{"formula": "indium(III) phosphide (InP)", "case": "gold-on-indium substitution, μ_tot(q = -1) = 1 μB, μ_tot(q = -2) = 0 μB", "xc": "HISS", "remark": "from an extrapolated curve; such barriers missed their lab check, and real ones can be far lower", "ΔE_b for hole capture, q = -2 (classical, from potential energy curves along the configuration coordinate) [eV]": 1.16}
{"formula": "dissociative electron attachment to gas-phase SiF(NH3) producing SiF⁻ and NH3", "xc": "CCSD(T)//ωB97X-D3(BJ)", "remark": "not checked against measurements", "thermodynamic threshold (T = 0 K) [eV]": -0.10}
{"formula": "otherwise clean Si(001)-2×1", "case": "reaction SiHCl* → Si* + HCl(g) (elimination from an adsorbed fragment; the group's Cl leaves with one of its own H atoms) bridging the two atoms of one dimer (Si and Si), 2.36 nm² cell", "xc": "r2SCAN+rVV10", "zero-point energy correction to the reaction energy to the separated products [eV]": -0.08}
{"formula": "gas-phase ion-pair formation e⁻ + V(O)Me → VMe⁺ + O⁻ + e⁻", "xc": "CCSD(T)//ωB97X-D3(BJ)", "remark": "not checked against measurements; some of this molecule's thresholds have a large triples correction; a structure keeps a stray imaginary mode", "thermodynamic threshold (T = 0 K) [eV]": 12.07}
{"formula": "SiH4 on chlorinated r-TiO2(110) with terminal and bridging Cl densities of 2.6 and 2.6 nm⁻²", "case": "adsorbed without dissociation, 0.87/nm²", "xc": "HSE06-D3//r2SCAN+rVV10", "remark": "not checked against measurements; depends on the slab's thickness; at best metastable, as a reacted form is lower in r2SCAN+rVV10", "adsorption energy, negative when adsorption is favourable [eV]": -0.68}
{"formula": "O-covered Ir(111) (0.25 ML, fcc sites, 2×2)", "case": "Cl atom (bonded to Zr; one of 2 alike) of intact adsorbed ZrCl4, 0.98 nm⁻² coverage", "xc": "RPBE ΔSCF on r2SCAN+rVV10 geometries", "remark": "its lab check passed, but had no case like this", "Cl 2p3/2 binding energy (referenced to the Fermi level, calibrated to one measured line) [eV]": 197.94}
{"formula": "Ti(OMe)4 adsorbed on bare Cu(111)", "case": "adsorbed without dissociation, 1.14/nm²", "xc": "r2SCAN+rVV10", "deformation energy of the surface [eV]": 0.11, "adsorbate preparation energy [eV]": 0.33, "interaction energy between the deformed adsorbate and the deformed surface [eV]": -1.66, "E_c^nl contribution to E_ads [eV]": -0.74}
{"formula": "SiH3F(ads) → SiH2F(ads) + H(ads) on NbSi2(10-12)", "xc": "non-spin-polarized r2SCAN+rVV10//rev-vdW-DF2 in VASP", "remark": "the same calculation in rev-vdW-DF2 missed its lab check; these minima needn't be the lowest", "intrinsic forward barrier from the minimum immediately before the transition state [eV]": 0.064, "activation energy for the back reaction from the local minimum just after the saddle point [eV]": 0.315}